DFT results

LuTiSi (P4/nmm), neutral Ti vacancy, 24-atom cell, from the pure elements
functional: MACE-MPA-0 (machine-learned potential)
defect formation enthalpy ΔHf: 1.97 eV

CoAl2O4 (Fd-3m), neutral Al-on-Co antisite, 56-atom cell, from the pure elements
functional: PBE
remark: doubtful: it includes the strain energy of another functional's geometry
defect formation enthalpy ΔHf: -3.77 eV

Ge₂As₂Te₅ (P-3m1), neutral missing arsenic atom, 36-atom cell, chemical potentials of the pure elements
functional: PET-OMAD-S (machine-learned potential)
remark: doubtful: it includes the strain energy of another functional's geometry
defect formation enthalpy ΔHf: 0.58 eV

ordered MoS₀.₅Te₁.₅ (P3m1), neutral missing sulfur atom, 24-atom cell, chemical potentials of the pure elements
functional: LDA
remark: doubtful: it includes the strain energy of another functional's geometry
defect formation enthalpy ΔHf: 4.03 eV

Ba₂SrTi₃O₉ (P4mm), neutral missing oxygen atom (site 6 of 6), 30-atom cell, chemical potentials of the pure elements
functional: MACE-MPA-0 (machine-learned potential)
defect formation enthalpy ΔHf: 4.91 eV

sodium lutetium sulfide (R-3m), neutral missing sulfur atom, 28-atom cell, chemical potentials of the pure elements
functional: PW91
defect formation enthalpy ΔHf: 5.02 eV

RhCd2 (P4/mmm), neutral Cd-on-Rh antisite, under -0.8% of biaxial strain in the (001) plane, 24-atom cell, Cd-rich
functional: PET-OMAD-S (machine-learned potential)
defect formation enthalpy ΔHf: 0.13 eV

ordered KTa₀.₅Nb₀.₅O₃ (P4mm), neutral missing oxygen atom (next to 1 Nb), 30-atom cell, chemical potentials of the pure elements
functional: SevenNet-l3i5 (machine-learned potential)
defect formation enthalpy ΔHf: 5.25 eV